Computed values

Q: What does r2SCAN give for OsTa2 in I4/mmm?
A: The shear modulus of elasticity is 106 GPa and the E is 282 GPa.

Q: What does r2SCAN give for Ti2NbWC4 in P63/mmc?
A: The shear modulus of elasticity is 207 GPa and the E is 506 GPa.

Task: estimate the r2SCANh result for AcLiMg7N16Zn15 in P3m1.
Answer: V/N 11 Å³/atom

Q: What does r2SCAN give for the (122) AlCu3Ho3Si2 surface in Amm2?
A: The surface energy σ is 1.5 J m⁻².

Q: What does HSE06 give for AsGeInO6 in P312?
A: The theoretical VBM–CBM gap is 4.0 eV.

Task: estimate the r2SCAN result for LaBiMg6O9 in P-1.
Answer: theoretical density 5.29 g/cm^3, energy relative to competing phases 80 meV per atom and atomization energy per atom 5.24 eV per atom

Q: What does r2SCAN give for Cu3Pb in P4/nmm?
A: The theoretical density is 9.91 g/cm^3, the energy relative to competing phases is 110 meV per atom, the atomization energy per atom is 3.52 eV per atom and the DOS at the Fermi level is 0.42 per eV per atom.

Q: What does r2SCAN give for BaCu4O8Rb2 in C2/m?
A: The net spin moment is 0.0 μB per atom.